Simulation summary

Task: estimate the r2SCAN on r2SCAN+rVV10 geometries result for 180° domain wall on (100) in ferroelectric orthorhombic Pca2_1 Hf₀.₅Zr₀.₅O₂ with Zr substituted for Hf at the wall (with the tetragonal pattern reversed and the polar layers in register, cations ordered in planes that alternate along c, charge 0, defect at (0, 0, 0) of the non-polar parent's cell, one defect per 51 Å² of wall, wall moving with oxygen crossing the cation plane) (remark: not checked against measurements).
Answer: barrier for the wall to step through the defect (easier direction) 0.053 eV, barrier for the wall to step through the defect (harder direction) 0.075 eV, highest overall climb for the wall to pass the defect (easier direction) 0.140 eV, highest overall climb for the wall to pass the defect (harder direction) 0.146 eV and barrier for the same area of wall without the defect 0.105 eV